| crystal | space group | functional | net spin moment [μ_B/atom] |
|---|---|---|---|
| Sc8MgZr2 | C2/m | r2SCAN | 0.00 |